Simulation summary

Si: the Si(001) surface with 2 O and 4 H added, and 2 Si removed, structure 1caa3c by PBEsol => energy referenced to the starting point -5.47 eV